Calculated properties

When CaBiS3 (space group C2/m) (on the lattice of CaBiSe3) is calculated with HISS+SOC, the calculated Eg (direct) is 2.023 eV.
We ran DD-RSH-CAM on Mg3BN3 (space group P4/mmm) (started as Pmmm) and found that its calculated Eg (direct) is 2.107 eV.
When InMg2N4P (space group Pmn21, orthorhombic) is calculated with hybrid DFT (HSE06), the calculated Eg (direct) is 3.240 eV.
We ran optB88-vdW on Cl3Si (space group R-3, rhombohedral) and found that its calculated Eg (direct) is 5.135 eV.
We ran CAM-B3LYP on F6InNa2Tl (space group R3, rhombohedral) and found that its calculated Eg (direct) is 8.441 eV.
We ran rVV10 on Cl2OSe (space group P21/m, monoclinic) and found that its calculated Eg (direct) is 2.777 eV.
When O8PbS2Sr (space group P-3m1, trigonal) is calculated with RS-DDH, the calculated Eg (direct) is 7.351 eV.
We ran HSE12s on F6PdSr (space group Fm-3m, cubic) and found that its calculated Eg (direct) is 5.333 eV.